DFT results

[transition-state theory on rev-vdW-DF2//r2SCAN+rVV10 (no better than guessing on published processes)] W(110) (bare) against a-Si₃N₄ terminated by NH₂ at 4.3 per nm² and NH at 4.3 per nm², initial uptake of (cyclopentadienyl)trimethoxohafnium after the inhibitor aniline (100 Pa; a full layer wherever it stays), 10 Pa precursor partial pressure (remark: this method missed its lab check on sticking probabilities; first steps on ideal surfaces, not a film's selectivity; one patch of a glass that a learned potential made; the slab has a lower form; this approach missed its lab check on selectivity; uptake on W(110) is rough): base-10 logarithm of the uptake rate on W(110) relative to Si₃N₄ at 150 °C = -0.2, base-10 logarithm of the uptake rate on W(110) relative to Si₃N₄ at 250 °C = -0.8, base-10 logarithm of the uptake rate on W(110) relative to Si₃N₄ at 350 °C = -1.0